ordered GaAs0.5Sb0.5 in P3m1, trigonal, (11-20) facet, 6.3 Å thick layer by hybrid DFT (HSE06) -> calculated E_gap 1.12 eV; vs measured: bulk GaAs0.5Sb0.5 (alloy, F-43m): band gap 0.81 eV
In3P2As in P3m1, trigonal, (11-20) facet, 6.2 Å thick layer by HSE06@PBE -> calculated E_gap 1.03 eV
ordered Sn0.5Ge0.5Se in Pmc21, orthorhombic, sheet, 2 layers thick by LDA (VWN) -> calculated E_gap 0.70 eV
Au2CuSn3 in R-3c by DFT (PBE) -> calculated E_gap 0.00 eV